DFT results

Calculations on Li on Al's site next to Sc on Al's site in wurtzite AlN in P63mc (charge +1, spin 3/2, about Cs symmetry, nucleus: N with 3 Al at 1.89 to 1.92 Å and 1 Li at 2.07 Å, 3.53 Å from the atom with the most spin, mean of 2 alike) with DFT-HSE06 yield an isotropic ¹⁴N hfcc of 6.35 MHz, a dipolar hyperfine coupling T of ¹⁴N (A∥ = A_iso + 2T) of 11.2 MHz, a quadrupolar coupling constant C_Q for nitrogen-14 of 5.34 MHz, a η_EFG of 0.01, a spin-up minus spin-down electron count in the atom's Voronoi cell of 0.717 electrons and a local s-channel spin population (PAW-sphere projection) of 0.016 electrons.